First-principles data

## a 6-layer stack of MoS2 in AbA CaC AbA CaC AbA BcB stacking, sites lettered from the bottom, anions in capitals
rev-vdW-DF2 results
remark: not checked against measurements; this method probably binds layers somewhat too strongly
binding energy per interface between layers: 22.66 meV Å⁻²